Simulation summary

r²SCAN predicts that Sr6PdPt2 [No. 162] has a calculated band gap with spin-orbit coupling of 0.00 eV.

r²SCAN predicts that Hf2PdPt3 [P4mm] has a mean Bader charge (Hf) of 1.91 e, a mean Bader charge (Pd) of -0.66 e and a mean Bader charge (Pt) of -1.05 e.

r²SCAN gives Ir2HfAl [No. 139] a quadrupole coupling size (Al) of 1.41 MHz and a highest NQR line (Al) of 0.423 MHz.

r²SCAN predicts that AgSnGeO5 [C2/c] has an electrons per atom (filled shells, Ge 4s) of 0.5, a band centre from the valence band top (filled shells, Ge 4s) of -7.59 eV, an electrons per atom (filled shells, Ge 4p) of 1.0, a band centre from the valence band top (filled shells, Ge 4p) of -4.41 eV, an electrons per atom (filled shells, O 2p) of 5.0 and a band centre from the valence band top (filled shells, O 2p) of -2.79 eV.

r²SCAN gives La2Ru3PtGe4 [No. 115] a states at Fermi level with spin-orbit coupling of 0.47 per eV per atom.

r²SCAN predicts that CdO [Pm-3n] has a formation energy of -1.09 eV per atom. As measured, CdO (monteponite, Fm-3m) has a formation enthalpy of -61.7 kcal/mol (298 K).

r²SCAN gives Zr6Fe2Pt [No. 71] a magnetisation of 0.017 T and a spin polarisation at Fermi level of -13 %.

r²SCAN gives Hf2ZrCu4Si4 [No. 71] a field gradient Vzz (Hf) of 5.79 ×10²¹ V/m², a field gradient's asymmetry (Hf) of 0.50, a quadrupole coupling size (Hf) of 472 MHz, a highest NQR line (Hf) of 98.5 MHz, a field gradient Vzz (Zr) of 2.59 ×10²¹ V/m² and a field gradient's asymmetry (Zr) of 0.83.

r²SCAN predicts that VNiSi [No. 62] has a states at the Fermi level of 0.24 per eV per atom.

r2SCAN+rVV10 gives CoTiSe4 [No. 10] a mean interband ε2 from 800 to 2500 nm of 14.

r²SCAN predicts that Tm3Rh4Ge13 [No. 223] has a volume of 17.7 Å³ per atom.

r²SCAN gives Nb2Rh3Pd3 [No. 47] a colour CIELAB (L*) of 84, a colour CIELAB (a*) of 0.00, a colour CIELAB (b*) of -1 and a colour CIELAB (C*) of 1.